DFT results

rVV10 predicts that monoclinic As₆SiSn₅ (Cm) has a formation energy of 0.0 eV atom⁻¹.
vdW-DF-C09 gives ScFBrI (R3m) a formation energy of -2.8 eV atom⁻¹.
DFT-LDA predicts that orthorhombic Li₂PbS₃ (Imm2) has a formation energy of -0.8 eV atom⁻¹.
r2SCAN+SOC predicts that hexagonal AsCMoTi (P6₃mc) has a formation energy of -0.7 eV atom⁻¹.
PET-OMat-S (machine-learned potential) predicts that tetragonal Co₂In₃Ni (P4/mmm) has a formation energy of 0.1 eV atom⁻¹.
MACE-MPA-0 (machine-learned potential) predicts that monoclinic CdGa₄O₈Zn (C2/m) has a formation energy of -1.8 eV atom⁻¹.
HSE06 hybrid DFT predicts that monoclinic CCa₂Os₂Si₂ (C2/m) has a formation energy of -0.5 eV atom⁻¹.
r2SCAN meta-GGA predicts that triclinic CuGaHg₂STe₃ (P1) has a formation energy of -0.3 eV atom⁻¹.